Calculated properties

DFT (r2SCAN) predicts that NaCuZrO3 (space group Cmcm) has a hole mass (harmonic mean over directions) of 1.932 m_e.

r2SCAN+rVV10 gives ordered Sn0.5Ge0.5Se (space group Pmn2_1, orthorhombic) a hole mass (harmonic mean over directions) of 0.276 m_e.

LAK gives cubic aluminum nitride (space group F-43m, cubic) (under 9 GPa pressure) (remark: doubtful) a hole mass (harmonic mean over directions) of 0.730 m_e.

GFN1-xTB (tight binding) gives MoW3S7Te (space group P3m1) (remark: doubtful: it relaxed to a cell whose proportions differ from the given one's by over 8%) a hole mass (harmonic mean over directions) of 1.086 m_e, a shear modulus (Hill average) of 38.87 GPa, a Young's modulus (Hill average) of 97.46 GPa, an elastic constant C11 of 200.1 GPa and an elastic constant C12 of 27.63 GPa.

DFT (PBEsol) predicts that cubic lead hafnate (space group Pm-3m, cubic) (remark: doubtful) has a hole mass (harmonic mean over directions) of 0.461 m_e.

DFT (r2SCAN) gives carbon diselenide (space group P4_2/mnm, tetragonal) (under 0.5 GPa pressure) (remark: doubtful) a hole mass (harmonic mean over directions) of 0.837 m_e.

DFT (LDA) gives Pb4CdS3Se2 (space group R3m, rhombohedral) a hole mass (harmonic mean over directions) of 0.227 m_e.

optB88-vdW gives Mg2Sb2O7 (space group C2/m, monoclinic) a hole mass (harmonic mean over directions) of 3.362 m_e.

DFT (r2SCAN) predicts that Mg3FeO4 (space group Cmmm, orthorhombic) (remark: not the ground state) has a hole mass (harmonic mean over directions) of 5.048 m_e and a largest spin moment on one atom of 3.510 μB.

vdW-DF-cx gives PbHfN2 (space group P4/nmm) a hole mass (harmonic mean over directions) of 0.240 m_e.

vdW-DF-cx predicts that KLi3Ta4O12 (space group Im-3, cubic) (remark: doubtful) has a hole mass (harmonic mean over directions) of 2.241 m_e.

DFT (PBEsol) predicts that β-Al2TiO5 (space group Cmcm) (+1.2% biaxial strain in the (001) plane) has a hole mass (harmonic mean over directions) of 0.993 m_e, an energy relative to the unstrained cell of 3.218 meV/atom and a mean in-plane stress, positive in tension of 4.455 GPa.

TASK gives carbon dioxide-III a hole mass (harmonic mean over directions) of 3.597 m_e.

DFT (r2SCAN) predicts that BaPbO2 (space group P4/mmm, tetragonal) has a hole mass (harmonic mean over directions) of 0.206 m_e, a shear modulus (Hill average) of 39.73 GPa, a Young's modulus (Hill average) of 103.3 GPa, an elastic constant C11 of 133.0 GPa and an elastic constant C12 of 68.89 GPa.

DFT (r2SCAN) gives Li9BiSb2 (space group Immm, orthorhombic) (biaxially strained by -0.75% in the (001) plane) a hole mass (harmonic mean over directions) of 0.275 m_e, an energy relative to the unstrained cell of 0.576 meV/atom and a mean in-plane stress, positive in tension of -0.697 GPa.

rev-vdW-DF2 gives bismuth selenoiodide (space group P2_1/m, monoclinic) (biaxially strained by +1% in the (100) plane) a hole mass (harmonic mean over directions) of 0.868 m_e, an energy relative to the unstrained cell of 0.812 meV/atom and a mean in-plane stress, positive in tension of 0.366 GPa.

DFT (PBEsol) gives Sr2NiPtO6 (space group P-3m1, trigonal) (in the Ba2NiPtO6 lattice) (remark: doubtful) a hole mass (harmonic mean over directions) of 2.768 m_e.

rVV10 gives C24H16 (space group P2_1, monoclinic) (under 2 GPa pressure) (remark: doubtful) a hole mass (harmonic mean over directions) of 2.259 m_e.

r2SCAN+rVV10 predicts that C6H3Cl3 (space group C2/c) (-2.4% biaxial strain in the (001) plane) has a hole mass (harmonic mean over directions) of 1.788 m_e, an energy relative to the unstrained cell of 1.414 meV/atom and a mean in-plane stress, positive in tension of -0.661 GPa.

DFT (PBEsol) gives Ba2Bi2O7 (space group C2/m, monoclinic) ((010) biaxial strain, ε_∥ = -3.6%, ε_⊥ = 0) (remark: doubtful) a hole mass (harmonic mean over directions) of 1.783 m_e.

DFT (r2SCAN) gives CsLiZrF6 (space group P312, trigonal) (biaxially strained by -3% in the (0001) plane) a hole mass (harmonic mean over directions) of 2.132 m_e, an energy relative to the unstrained cell of 6.657 meV/atom and a mean in-plane stress, positive in tension of -1.694 GPa.

DFT (r2SCAN) gives ZrSnSi2O8 (space group I-4, tetragonal) (biaxially strained by +3% in the (001) plane) (remark: doubtful) a hole mass (harmonic mean over directions) of 3.165 m_e.

DFT (PBEsol) predicts that CsNiF3 (space group Pm-3m) (remark: not the ground state; doubtful) has a hole mass (harmonic mean over directions) of 3.980 m_e.

SCAN gives Rb2SCl4Br2 (space group I4/mmm, tetragonal) a hole mass (harmonic mean over directions) of 1.638 m_e.

DFT (LDA) predicts that BSe (space group Fmm2) has a hole mass (harmonic mean over directions) of 0.644 m_e.

DFT (PBEsol) predicts that RbNaBi2Ti4O12 (space group Amm2) (remark: doubtful) has a hole mass (harmonic mean over directions) of 1.500 m_e.

r2SCAN+D3(BJ) gives C4Br4S3 (space group P-1) (remark: doubtful) a hole mass (harmonic mean over directions) of 2.951 m_e.

hybrid DFT (HSE06) gives Ag2Al2SeS3 (space group C2, monoclinic) (remark: doubtful) a hole mass (harmonic mean over directions) of 0.733 m_e.

DFT (r2SCAN) predicts that Cu2CaGeS2Se2 (space group C2) has a hole mass (harmonic mean over directions) of 0.868 m_e.

HSE06+D3 gives arsenic pentachloride (space group C2/m, monoclinic) (under 1 GPa pressure) (remark: doubtful) a hole mass (harmonic mean over directions) of 1.489 m_e.

MS0 predicts that Cs3Rb2AuBiSb (space group R3m, rhombohedral) (remark: doubtful) has a hole mass (harmonic mean over directions) of 1.070 m_e.

MS2 gives ordered Mo0.75W0.25Te2 (space group Imm2, orthorhombic) ((010) biaxial strain, ε_∥ = +1.5%, ε_⊥ = 0) a hole mass (harmonic mean over directions) of 1.331 m_e.